β-Si$_{3}$N$_{4}$(0001) slab terminated by 6.0 NH$_{2}$ and 6.0 NH per square nanometer of surface, surface N atom (bonded to H and Si, and to Hf of the adsorbate; donating an H bond to N; 0.1 Å above the adsorbate-free surface's top heavy atom) beside the adsorbed product of the step N-H* + HfCp(NMe2)3 → N-Hf(C5H5)(NMe2)2* + HNMe2, at a coverage of 0.67/nm² / r2SCAN on r2SCAN+rVV10 geometries (remark: the product may have lower forms) / Bader charge on N in the ground state: -1.80 e / final-state partial charge on N from Bader analysis, including the charge of the core hole: -1.48 e